r²SCAN run on NbNiAl in I4mm finished: mean interband ε2 from 800 to 2500 nm = 37
r²SCAN run on Nb2Pd8Ge in Immm finished: mean interband ε2 from 800 to 2500 nm = 31
r2SCAN+rVV10 run on USnTe in P4/nmm finished: mean interband ε2 from 800 to 2500 nm = 31
r²SCAN run on SrMg₄Ir₂ in P4₂/mnm finished: mean interband ε2 from 800 to 2500 nm = 29
r²SCAN run on Pt₂CuIn in P4/mmm finished: mean interband ε2 from 800 to 2500 nm = 46
r²SCAN run on Ti₄CAs₂P in P3̄m1 finished: mean interband ε2 from 800 to 2500 nm = 29
r2SCAN+rVV10 run on Hf4SiTe5 in C2/m finished: mean interband ε2 from 800 to 2500 nm = 12
r2SCAN+rVV10 run on Y₄GeSb₂Se in P2/m finished: mean interband ε2 from 800 to 2500 nm = 14
r²SCAN run on La3Pt2Cu2Si4 in Immm finished: mean interband ε2 from 800 to 2500 nm = 30
r²SCAN run on Ti₄TaCo in Cmmm finished: mean interband ε2 from 800 to 2500 nm = 40
r²SCAN run on FeB4 in Pnnm finished: mean interband ε2 from 800 to 2500 nm = 18
r²SCAN run on Ti₂Pd₂Cu₂InAl in P4̄m2 finished: mean interband ε2 from 800 to 2500 nm = 32
r²SCAN run on CaCo2Si in R-3m finished: mean interband ε2 from 800 to 2500 nm = 13
r²SCAN run on Ta3P in P42/n finished: mean interband ε2 from 800 to 2500 nm = 48
r²SCAN run on SrMgAu5 in I-4m2 finished: mean interband ε2 from 800 to 2500 nm = 35
r²SCAN run on La₂Ni₄Ga₅ in Fmmm finished: mean interband ε2 from 800 to 2500 nm = 34
r2SCAN+rVV10 run on Zn₂SnSb₂ in I4cm finished: mean interband ε2 from 800 to 2500 nm = 33
r2SCAN+rVV10 run on HfTaSe₄ in C2/m finished: mean interband ε2 from 800 to 2500 nm = 4.3
r²SCAN run on V₈N in P4₂/mnm finished: mean interband ε2 from 800 to 2500 nm = 43
r²SCAN run on NbFe₄P₂ in P4₂/mnm finished: mean interband ε2 from 800 to 2500 nm = 42
r²SCAN run on BaRh₂GaP in I4mm finished: mean interband ε2 from 800 to 2500 nm = 21
r2SCAN+rVV10 run on Ba2GaN in Pnma finished: mean interband ε2 from 800 to 2500 nm = 16
r²SCAN run on Ba₂PdPt₂ in Immm finished: mean interband ε2 from 800 to 2500 nm = 26
r²SCAN run on HfZrZn₂Ga in Amm2 finished: mean interband ε2 from 800 to 2500 nm = 35